{"compound": "Cu2CdPbS2Se2", "space_group": "Fmm2, No. 42", "method": "LDA", "theoretical band gap Eg [eV]": 0.00}